First-principles data

Rb2AuI (Fm-3m, no. 225)
functional: SCAN+rVV10
hole mass (harmonic mean over directions): 0.763 m_e

Rb2OsO2F4 (C2/m, no. 12)
functional: r2SCAN
static dielectric constant: 7

Mg2ScPd2 (C2/m, no. 12)
functional: LDA
formation energy: -0.6 eV per atom

AuCuF6 (R-3), +4.5% shear strain between [0001] and [11-20]
functional: r2SCAN
energy relative to the unstrained cell: 2.597 meV/atom
shear stress: 1.343 GPa

AgSn2Te3 (Immm)
functional: PET-MAD-S 1.6 (machine-learned potential)
shear modulus (Hill average): 18.95 GPa
Young's modulus (Hill average): 49.56 GPa
Poisson's ratio (Hill average): 0.308
longitudinal speed of sound in a polycrystal: 3.166 km/s
transverse speed of sound in a polycrystal: 1.669 km/s
elastic Debye temperature: 179.6 K

BeO (P42/mnm)
functional: PBEsol
lowest optical phonon at the zone centre (negative if imaginary): 180.3 cm⁻¹

YNiZn4 (R3m, no. 160)
functional: PBEsol
volume: 15 Å³ per atom

Zr5Te (C2/m, no. 12)
functional: PBEsol
lowest optical phonon at the zone centre (negative if imaginary): 83.64 cm⁻¹

MgHg2Zn2O5 (R3m, no. 160)
functional: r2SCAN
density: 7.687 g/cm³
mean distance to the nearest neighbour: 2.001 Å
lattice constant a: 3.314 Å
lattice constant c: 43.34 Å
mean distance from the Hg site to its 4 nearest neighbours: 2.244 Å

Ni4Mg3In5 (P-43m)
functional: r2SCAN+rVV10
volume: 19 Å³ per atom

beta-cristobalite SiO2 (I-42d, no. 122), uniaxial strain ε = -1% along [110]
functional: r2SCAN
energy relative to the unstrained cell: 0.451 meV/atom
uniaxial stress, positive in tension: -0.500 GPa

CdAs2 (I4122, no. 98)
functional: r2SCAN+D4
computed band gap: 0.6 eV
experiment: band gap = 1.0 eV (298 K)

ZnSiN2 (I-42d, no. 122), +2.4% biaxial strain parallel to (001), zero out-of-plane strain
functional: DD-RSH-CAM
computed smallest direct gap: 5.141 eV

CsGaSbH (P3m1)
functional: LDA
hole mass (harmonic mean over directions): 0.104 m_e
shear modulus (Hill average): 18.56 GPa
Young's modulus (Hill average): 46.41 GPa
elastic constant C11: 73.57 GPa
elastic constant C12: 21.57 GPa

BaNbSbO6 (Cm, no. 8)
functional: PBEsol
formation energy: -2.3 eV per atom

NaAuTe (F-43m, no. 216)
functional: AM05
formation energy: -0.3 eV per atom

AgNi2Si (I4/mcm, no. 140)
functional: r2SCAN
computed band gap: 0.0 eV

PCl3 (P-1, no. 2)
functional: HSE06+D3(BJ)
formation energy: -0.8 eV per atom

MgTiRhGa (F-43m)
functional: MS1
mean electron effective mass: 1.57 electron masses

MgInCl3 (Pm-3m)
functional: GAM
mean electronic relative permittivity: 3.584
long-wavelength refractive index (mean over directions): 1.893
birefringence (extraordinary less ordinary index): 0.000

CaAl2O4 (Fd-3m, no. 227)
functional: MS0
hole mass (harmonic mean over directions): 2.913 m_e

RbBrF6 (R-3m), on the lattice of KBrF6
functional: LDA
computed band gap: 3.5 eV

HfV2Rh9 (P-3m1, no. 164)
functional: PBEsol
density of states within about 0.4 eV of the Fermi level: 0.718 states/eV per atom

CaSnF6 (Fm-3m, no. 225)
functional: LDA
volume: 18 Å³ per atom